First-principles data

Formula  System  Theory  Remark  Activation barrier (from the adsorbed state) [eV]  Transition-state energy (relative to the separated reactants) [eV]  Reverse barrier (from the adsorbed products) [eV]  Overall barrier (largest rise from any state to a later one, desorption included) [eV]
α-cristobalite SiO2(101) with 4.9 single silanols per nm²  reaction O-GeCl3* + Sb(SiMe3)3 → O-GeCl2(Sb(SiMe3)2)* + SiMe3Cl (ligand swap with a co-reactant; following O-H* + GeCl4 → O-GeCl3* + HCl; the grafted Ge is bonded to one O of the surface), 1.63 nm² cell  rev-vdW-DF2//r2SCAN+rVV10  not checked against measurements  0.46  -0.29  1.66  0.60